Simulation summary

crystal, space group, method, result
NbVCAs, "P3̄m1, #164", r²SCAN, V–C nearest-neighbor distance 2.11 Å; Nb–C nearest-neighbor distance 2.20 Å; V–As nearest-neighbor distance 2.54 Å
SrRh₂Zn₃, "P6/mmm, #191", r²SCAN, Rh–Zn nearest-neighbor distance 2.55 Å; Sr–Rh nearest-neighbor distance 3.23 Å